DFT (r2SCAN) run on 2H-tungsten diselenide, interstitial H neighboring substitutional Re on the W site (Hᵢ–Re_{W}), 2H polytype, at the measured lattice, charge 0 (remark: such values missed their lab check, which had only other elements) finished: initial-state Se 3d binding-energy shift from the perfect crystal (mean over 2 atoms 4.7 Å from the defect's centre) = 0.06 eV